Simulation summary

Crystal; Symmetry; System; Functional; Remark; Result
BaCl2 (barium chloride); Pnma; ε_biax = -2.25% in the (100) plane; PBEsol+D3(BJ); -; "m_h* (harmonic average over directions) 1.191 m₀; elastic strain energy 6.724 meV atom⁻¹; average in-plane stress (tensile positive) -1.573 GPa"
NaAgNb2O6; R3; -; WC; doubtful; m_h* (harmonic average over directions) 2.130 m₀
GeSi5N8; Pm; uniaxially strained by +2% along [010], zero transverse strain; GFN1-xTB (tight binding); -; "m_h* (harmonic average over directions) 1.819 m₀; elastic strain energy 5.050 meV atom⁻¹; uniaxial stress σ (positive in tension) 6.905 GPa"
In3GaO6; R3; ε_biax = -1.6% in the (0001) plane; SCAN; doubtful; m_h* (harmonic average over directions) 1.524 m₀
Ti3ZrO8; Pmm2; fixed Hf3ZrO8 cell; GGA-PBE; doubtful; m_h* (harmonic average over directions) 1.565 m₀
In6P5As; C222; ε_biax = -1.2% in the (001) plane; r²SCAN; -; "m_h* (harmonic average over directions) 0.150 m₀; elastic strain energy 2.246 meV atom⁻¹; average in-plane stress (tensile positive) -1.139 GPa"
Sr2HfTiO6; P4/mmm; under 20 GPa pressure; GGA-PBEsol; doubtful; m_h* (harmonic average over directions) 1.146 m₀
tetragonal GeS2; I-42d; -1% biaxial strain in the (110) plane; PBE+D3(BJ); -; "m_h* (harmonic average over directions) 0.570 m₀; elastic strain energy 0.784 meV atom⁻¹; average in-plane stress (tensile positive) -0.529 GPa"
SnSi4C5; P3m1; -; DFT-LDA; -; m_h* (harmonic average over directions) 0.607 m₀
BiSbS3; -; two-dimensional (2D) nanosheet, biaxial strain ε_∥ = +1.5%; SCAN; doubtful; m_h* (harmonic average over directions) 1.162 m₀
Al2O3 (alumina); R-3; ε_biax = -3% in the (0001) plane; GGA-PBE; doubtful; m_h* (harmonic average over directions) 1.296 m₀
thortveitite-type Cd2As2O7; C2/m; -; DFT-LDA; -; m_h* (harmonic average over directions) 1.644 m₀
TlI (thallium iodide); Fm-3m; -; r²SCAN; -; m_h* (harmonic average over directions) 0.396 m₀
Hf2S3Se; P3m1; under 2 GPa pressure; PBE+D3(BJ); -; m_h* (harmonic average over directions) 0.288 m₀
MgZnO2; P3m1; -; PBE+D3; doubtful; m_h* (harmonic average over directions) 0.772 m₀
In2GaAl3N6; Cm; -; GGA-PBE; -; m_h* (harmonic average over directions) 0.590 m₀
RuIn3; P4_2/mnm; under biaxial strain of +3.6% in the (001) plane, other dimensions fixed; GGA-PBEsol; doubtful: the gap is so narrow that the bands may be inverted; m_h* (harmonic average over directions) 0.273 m₀
GeSiO4; C2; -3.6% biaxial strain in the (001) plane, other dimensions held; vdW-DF-cx; doubtful; m_h* (harmonic average over directions) 3.485 m₀
CrMoO6; P2_1/m; ε_biax = -2.25% in the (001) plane; AM05; doubtful; m_h* (harmonic average over directions) 1.666 m₀
BaPbZr2O6; Pmm2; -; GGA-PBEsol; doubtful; m_h* (harmonic average over directions) 1.675 m₀
HfZrGe2O8; P2; sheared by +2.25% between the [010] and [001] axes; r²SCAN; -; "m_h* (harmonic average over directions) 1.679 m₀; elastic strain energy 0.998 meV atom⁻¹; stress in shear 1.293 GPa"
Cd3Zn5S5Se3; Cm; +1.6% uniaxial strain along [010]; GGA-PBE; -; "m_h* (harmonic average over directions) 0.345 m₀; elastic strain energy 1.017 meV atom⁻¹; uniaxial stress σ (positive in tension) 0.994 GPa"
W3MoSe8; Pmm2; ε_biax = +4.5% in the (010) plane; GFN1-xTB (tight binding); -; "m_h* (harmonic average over directions) 0.584 m₀; elastic strain energy 42.35 meV atom⁻¹; average in-plane stress (tensile positive) 7.341 GPa"
ScSbSeTe2; P21/m; -3% biaxial strain in the (001) plane; PBE+D3(BJ); -; "m_h* (harmonic average over directions) 0.373 m₀; elastic strain energy 13.45 meV atom⁻¹; average in-plane stress (tensile positive) -2.570 GPa"
Al6P5As; P3m1; under 3 GPa pressure; GGA-PBEsol; -; m_h* (harmonic average over directions) 0.389 m₀
KCO2; Pbam; -; GGA-PBE; doubtful; m_h* (harmonic average over directions) 2.979 m₀
CdSSe4; Pmn2_1; uniaxially strained by +1.6% along [100], zero transverse strain; PBE+D3(BJ); -; "m_h* (harmonic average over directions) 0.405 m₀; elastic strain energy 1.140 meV atom⁻¹; uniaxial stress σ (positive in tension) 0.841 GPa"
PbCdSeTe; Pmm2; -; PBE+D3(BJ); -; m_h* (harmonic average over directions) 0.538 m₀
GeSi2N4; P2_1/m; uniaxially strained by +0.8% along [001]; GGA-PBE; -; "m_h* (harmonic average over directions) 1.178 m₀; elastic strain energy 0.607 meV atom⁻¹; uniaxial stress σ (positive in tension) 2.269 GPa"
Cd2B2O5 (cadmium pyroborate); P-1; -; PBE+D3; doubtful; m_h* (harmonic average over directions) 4.481 m₀
In3Ga2P4As; R3m; under 4 GPa pressure; PBE+D3; -; m_h* (harmonic average over directions) 0.151 m₀
Cu2ClBr; P3m1; ε_biax = -0.8% in the (0001) plane; GGA-PBE; -; "m_h* (harmonic average over directions) 0.686 m₀; elastic strain energy 0.665 meV atom⁻¹; average in-plane stress (tensile positive) -0.516 GPa"